Pb6WO6(BO3)2 (Cmcm): calculated and measured properties

Density. Calculations give 8.05 g/cm³ with r²SCAN+rVV10. Experiment gives 7.935 g/cm³ (calculated from X-ray cell, X-ray diffraction) and 7.948 g/cm³ (calculated from crystal cell).